Calculated properties

Task: estimate the rev-vdW-DF2 result for BO adsorbed on the Ir(111) surface.
Answer: d(B_ads–Ir_surf), shortest 2.23 Å and length of the B–O bond in the adsorbed state 1.25 Å

Task: estimate the r2SCAN result for a Ga atom (bonded to 5 O; 3.71 Å from the defect) at an O vacancy (charge 0; the missing O was bonded to 2 In, 1 Ga and 1 Zn; nearest metals In at 1.8 Å, In at 1.9 Å, Ga at 2.2 Å, Zn at 2.5 Å and Ga at 3.6 Å) in amorphous In-Ga-Zn oxide (In:Ga:Zn = 1:3:2) (remark: not checked against measurements; a learned potential made the glass; with the core hole its sign may differ).
Answer: initial-state ΔBE(Ga 1s) vs. the Ga mean in the defect-free film 0.44 eV and Ga 1s BE shift (initial state only, same atom, defective minus pristine) 0.10 eV

Q: What does r2SCAN on HSE06 geometries give for interstitial N in wurtzite AlN (P63mc) (charge -2, spin 1/2, about Cs symmetry, nucleus: N with 3 Al at 1.77 to 1.92 Å, part of the defect, 2.08 Å from the atom with the most spin) (remark: this charge is never the stable one)?
A: The CQ(¹⁴N) is 3.66 MHz and the Voronoi spin population of the atom is 0.383 electrons.

Q: What does r2SCAN give for C on O's site next to interstitial H in HfZrO4 (Pc) (polar orthorhombic phase, Hf and Zr in alternate (001) planes, charge -3, at a 4-fold site of O, C1 symmetry, atom: the defect's C, with 2 Zr and 2 Hf as neighbours) (remark: the structure may be metastable in r2SCAN)?
A: The highest local vibrational mode (LVM) frequency with only this atom allowed to move is 781 1/cm, the second-highest vibrational wavenumber from the single-atom partial Hessian (all other atoms frozen) is 706 1/cm and the lowest principal Einstein frequency of the atom with the rest of the lattice held fixed is 651 1/cm.

Task: estimate the r2SCAN result for La interstitial in a-Si3N4 (averaged over the lowest-energy site in each cell) (remark: not checked against measurements; a learned potential made the glass; the guest binds to a flaw of the glass in some cells; a charge between them is left out, as it didn't stay on the guest).
Answer: ε(3+/+) − Ev 0.94 eV

Q: What does r2SCAN-D4/SMD//B3LYP-D4 with no outer waters give for the aqueous conversion of [In(C3H5O3)(H2O)4]²⁺ (octahedral, singlet, ligand bound by 1 alcohol OH and 1 carboxyl O, protonated at coordinated alcohol O) to [In(C3H5O3)(H2O)6]²⁺ (capped trigonal prismatic, singlet, ligand bound by 1 carboxyl O, protonated at alcohol O) (balanced by liquid water; ligand, in any protonation state: L-lactate) (remark: not checked against measurements)?
A: The standard Gibbs energy change (ΔG°, 25 °C) is 22.4 kJ/mol.

Task: estimate the ωB97M-V/SMD//B3LYP-D4 with 12 explicit outer waters result for [Fe(C6H6O7)(H2O)4]+ in water (octahedral, sextet, ligand bound by 1 alcohol O and 1 carboxyl O, protonated at carboxyl O ×2; ligand, in any protonation state: citrate).
Answer: total intrinsic atomic orbital (IAO) charge on the outer waters 0.47 e

Task: estimate the rev-vdW-DF2 result for the reaction Rh(MeCp)(chd)(g) → Rh(s) + chd(g) + cyclo[C(CH2)CHCHCHCH](g) + 1/2 H2(g) (chd: 1,3-cyclohexadiene) (remark: this method missed its lab check, putting depositions too far uphill).
Answer: electronic energy change of the reaction, ΔE 1.31 eV, reaction free energy at 200 °C with each gas at 1 bar -0.01 eV, reaction free energy at 300 °C with each gas at 1 bar -0.25 eV and reaction free energy at 400 °C with each gas at 1 bar -0.49 eV